Gd3BiO3 [C2/m] by r²SCAN -> energy above hull 8 meV/atom, cohesive energy 6.23 eV/atom, density 8.81 g/cm³, formation energy with spin-orbit coupling -2.953 eV/atom
CuScHfS4 [Imma], magnesium substitutional on copper by r²SCAN with HSE06 band edges (remark: further charges may be stable) -> transition level above valence band (+1/0) 0.89 eV, transition level below conduction band (+1/0) 0.01 eV
V2O3(SeO4)2 [C2/c], silicon substitutional on vanadium by DD-RSH-CAM -> transition level above valence band (+3/+2) 1.21 eV, transition level below conduction band (+3/+2) 4.24 eV, transition level above valence band (0/-1) 4.68 eV, transition level below conduction band (0/-1) 0.77 eV
NaRhZrO4 [Imma], interstitial Zr, in the growth that favours it most by r²SCAN with HSE06 band edges (remark: further charges may be stable) -> formation energy with Fermi level in mid gap 5.11 eV
elemental silicon-I, carbon–sodium complex (C_Si–Na_i) by HSE (remark: the host may rearrange around C_Si–Na_i(0)) -> metastable transition level above valence band (+1/0) 1.05 eV, metastable transition level below conduction band (+1/0) 0.10 eV
Zn3SeS2 [Cc], antisite selenium on the zinc sublattice, Wyckoff position 4a (0.02, 0.41, 0.01) by r²SCAN with HSE06 band edges -> zero phonon line (hole capture at charge -1) 2.00 eV, relaxation energy (hole capture at charge -1) 0.94 eV, mean phonon energy (hole capture at charge -1) 14 meV, lower bound on the Huang Rhys factor (hole capture at charge -1) 68.8, classical barrier to nonradiative capture (hole capture at charge -1) 0.30 eV, emission peak if radiative (hole capture at charge -1) 1.06 eV
HoCo2Si2 [I4/mmm], (101) surface, ending in Co over Si by r²SCAN -> work function 4.8 eV
GaTaF6 [Fm-3m], (110) surface plane, terminated by 2 F, with GaTaF2 beneath by r²SCAN -> outer atoms move out from slab middle (F) -0.22 Å
zinc telluride, carbon hopping between interstitial positions, zinc-blende, neutral charge state by HSE (remark: this method missed its lab check) -> migration barrier (in all three dimensions) 0.96 eV
orthorhombic lithium superoxide, (101) surface plane, O-terminated, with Li beneath by r²SCAN -> outer atoms move out from slab middle (O) -0.02 Å
fergusonite lanthanum orthoniobate [C2/c], antisite niobium on the lanthanum sublattice by HSE (remark: further charges may be stable) -> transition level above valence band (+2/+1) 3.08 eV, transition level below conduction band (+2/+1) 2.29 eV, transition level above valence band (+1/0) 3.84 eV, transition level below conduction band (+1/0) 1.53 eV, transition level above valence band (0/-2) 4.65 eV, transition level below conduction band (0/-2) 0.72 eV
barium tungsten oxide-II, chlorine substitutional on oxygen, 4e site (0.14, 0.75, 0.71) by r²SCAN with HSE06 band edges (remark: further charges may be stable) -> zero phonon line (hole capture at charge 0) 3.86 eV, relaxation energy (hole capture at charge 0) 1.02 eV, mean phonon energy (hole capture at charge 0) 71 meV, lower bound on the Huang Rhys factor (hole capture at charge 0) 14.3, classical barrier to nonradiative capture (hole capture at charge 0) 1.99 eV, emission peak if radiative (hole capture at charge 0) 2.84 eV
GaSb0.978N0.022 [F-43m], random solid solution by r²SCAN+rVV10 -> volume 28 Å³/atom
Sc0.631Y0.369N [Fm-3m], random solid solution by r²SCAN -> mixing energy 63.2 meV/atom, interaction parameter 0.543 eV per shared site, density 4.94 g/cm³, volume above Vegard's law 0.8 %
quartz-type BAsO4 [P3121], O vacancy, site 6c at 0.13 0.72 0.29 by r²SCAN with HSE06 band edges (remark: further charges may be stable) -> transition level above valence band (+2/0) 2.33 eV, transition level below conduction band (+2/0) 4.24 eV
CdZn2Te3 [Cc], V on Zn's site, site 4a at 0.0 0.25 0.5 by HSE -> transition level above valence band (+1/0) 0.59 eV, transition level below conduction band (+1/0) 1.43 eV